Crystal & Space group & Theory & Cell volume per atom [Å³/atom] \\
\hline
Al2PAs & R3m & PBE & 22 \\